Calculated properties

Within PET-MAD-S 1.6 (machine-learned potential), orthorhombic ordered NbW0.5Mo0.5 in Cmm2 (+0.8% uniaxial deformation along [100]) is found to have an energy relative to the unstrained cell of 0.647 meV/atom and a uniaxial stress, positive in tension of 1.524 GPa. cubic Ga3Ti in Pm-3m was studied in PBEsol, where its density of states within about 0.2 eV of the Fermi level equals 0.549 states/eV per atom. Within r2SCAN+rVV10, InGa2As3 in P3m1 is found to have a computed band gap of 0.31 eV. Within LDA, AgAl in Cmmm (at 5 GPa) is found to have a density of states within about 0.2 eV of the Fermi level of 0.253 states/eV per atom and a mean Fermi velocity of 10.39 10⁵ m/s.